{"formula": "AgLi₃Ge₂O₆", "sg": "P2₁", "xc": "DFT-PBEsol", "volume per atom [Å^3/atom]": 12}
{"formula": "Nb4Cu3", "sg": "P6/mmm", "xc": "DFT-PBEsol", "volume per atom [Å^3/atom]": 15}
{"formula": "SnPt₂HfCa", "sg": "I4̄m2", "xc": "PET-OMat-S (machine-learned potential)", "enthalpy of formation [eV atom⁻¹]": -0.8}
{"formula": "SnCdSe₂", "sg": "P4/mmm", "case": "at the lattice parameters of CdHgSe₂", "xc": "hybrid DFT (HSE06)", "DOS near E_F (about ±0.2 eV) [states/eV per atom]": 0.144}
{"formula": "ScRbTe₂", "sg": "P6₃/mmc", "xc": "DFT (LDA)", "volume per atom [Å^3/atom]": 31}
{"formula": "Y₆P₃Te₂S", "sg": "C2/m", "xc": "DFT-PBEsol", "polycrystalline longitudinal sound velocity [km/s]": 5.327, "speed of sound (shear waves, polycrystal) [km/s]": 3.106, "Debye temperature from elastic wave velocities [K]": 356.8}
{"formula": "Fe₂TaZr", "sg": "P4/mmm", "xc": "DFT-PBEsol", "bulk modulus B_0 [GPa]": 199}
{"formula": "MgLiCsTe₂", "sg": "I4̄m2", "xc": "DFT-PBEsol", "average electron effective mass [m_0]": 0.36}